Simulation summary

compound	symmetry	case	method	remark	result	lab value
ZrWN2	P-6m2	-	DFT (PBEsol)	-	density 11.53 g/cm³; mean distance to the nearest neighbour 2.192 Å; lattice constant a 2.926 Å; lattice constant c 5.887 Å; mean distance from the W site to its 6 nearest neighbours 2.140 Å	-
GeSnS2Se2	-	two-dimensional (2D) nanosheet	DFT (PBE)	doubtful: the gap is so narrow that the bands may be inverted	hole mass (harmonic mean over directions) 0.416 m_e	-
Ga4AlSbAs4	I-4m2	-	PBE0	-	theoretical smallest direct gap 1.834 eV	-
Re4S3Se3Te2	Pm	-	SCAN	doubtful: it includes the strain energy of another functional's geometry	energy of formation -0.16 eV/atom	-
famatinite-type Ga3AlAs4	-	+1% biaxial strain in the (100) plane	GFN1-xTB (tight binding)	without LO-TO splitting	top optical phonon 317 cm-1	-
CaCo4O8	R-3m	-	PW91	-	density of states within about 0.4 eV of the Fermi level 0.550 states/eV per atom; spin polarisation near the Fermi level -59.44 %; largest spin moment on one atom 0.405 μB	-
ScAlO3	R3c	at 2 GPa	rigid-ion Morse (force field)	without LO-TO splitting	top optical phonon 836 cm-1	-
CoZn5O6	P3m1	-	rigid-ion Morse (force field)	without LO-TO splitting	top optical phonon 657 cm-1	-
BaPbTi2O6	Pm	-0.5% biaxial strain in the (001) plane	DFT (PBE)	-	hole mass (harmonic mean over directions) 0.608 m_e	-
polar orthorhombic ZrO2	-	+1.6% uniaxial strain along [001]	DFT (PBE)	-	hole mass (harmonic mean over directions) 1.954 m_e; energy relative to the unstrained cell 2.707 meV/atom; uniaxial stress, positive in tension 4.950 GPa	-
VZrTiN3	P3m1	-	PET-OMat-S (machine-learned potential)	-	bulk modulus 245 GPa	-
Ti2S3Se	-	two-dimensional (2D) nanosheet	DFT-LDA	-	ionization energy 6.32 eV	-
La2FeSiO6	P4/mmm	-	DFT (PBEsol)	-	volume 10.9 Å³/atom	-
Ta2ZnSn	Pmmm	+1.6% biaxial strain in the (001) plane	DFT (PBE)	doubtful	mean Fermi velocity 4.376 10⁵ m/s	-
Al2AsSb	P-4m2	-	DFT (PBEsol)	-	bulk modulus 62 GPa	-
LuScSi2O7	C2	-	MACE-MPA-0 (machine-learned potential)	-	shear modulus (Hill average) 69.94 GPa; Young's modulus (Hill average) 182.0 GPa; Poisson's ratio (Hill average) 0.301; longitudinal speed of sound in a polycrystal 7.176 km/s; transverse speed of sound in a polycrystal 3.826 km/s; elastic Debye temperature 551.9 K	-
AuCu3Sn4	P2/m	-	SevenNet-l3i5 (machine-learned potential)	without LO-TO splitting	top optical phonon 191 cm-1	-
GeS	-	sheet	HSE06@PBE	-	electron affinity 2.96 eV	-
Cd5SSe4	R3m	-	DFT (PBEsol)	-	volume 27.5 Å³/atom	-
LaMnSi	P4/nmm	spins alternating (100) planes	r2SCAN meta-GGA	-	net moment 0.00 μB/atom	LaMnSi (PbFCl type, P4/nmm): saturation moment per atom 0.08 μB
Rb2FBr	P4/mbm	at 8 GPa	DFT (PBE)	-	change in volume -25.72 %	-
HfZr2Se6	P-3m1	-	DFT (PBEsol)	-	volume 22.6 Å³/atom	-
LiAgB2C2	Imm2	-	DFT (PBE)	doubtful	density of states within about 0.4 eV of the Fermi level 0.065 states/eV per atom	-
RuPtNi2Ge4	Pm	-	DFT-LDA	-	shortest distance from Pt to its first shell of neighbours 2.434 Å; longest distance from Pt to its first shell of neighbours 2.911 Å	-
Fe3P2O10	C2/m	-1% uniaxial strain along [100]	MACE-MPA-0 (machine-learned potential)	-	volume 11.8 Å³/atom	-
Sr2TiSnO6	P4/m	-2.25% biaxial strain in the (110) plane	PET-OMat-S (machine-learned potential)	-	volume 12.6 Å³/atom	-
CdInAlO4	R3m	-	DFT (PBE)	-	lattice constant a 3.362 Å; lattice constant c 27.27 Å; density 5.940 g/cm³; mean distance to the nearest neighbour 2.018 Å; shortest distance from O to its first shell of neighbours 1.857 Å; longest distance from O to its first shell of neighbours 2.238 Å	-
ScInGa2O6	R3	-	DFT (PBEsol)	-	mean electron mass 0.29 m_e	-
AlB3N4	Imm2	-	PBE+D3(BJ)	-	lattice constant a 2.639 Å; lattice constant b 12.72 Å; lattice constant c 4.710 Å; density 2.424 g/cm³; mean distance to the nearest neighbour 1.500 Å; shortest distance from Al to its first shell of neighbours 1.663 Å	-
Pd2Ge	P63/mmc	at 3 GPa	DFT (PBE)	-	volume 15.0 Å³/atom	-
PtPdSi2	Pmn21	-3% uniaxial strain along [100]	DFT (PBEsol)	-	density of states within about 0.2 eV of the Fermi level 0.238 states/eV per atom; energy relative to the unstrained cell 5.529 meV/atom; uniaxial stress, positive in tension -3.780 GPa	-
SrZnAsI	Pmm2	-	PBE+D3(BJ)	-	mean electron mass 0.21 m_e	-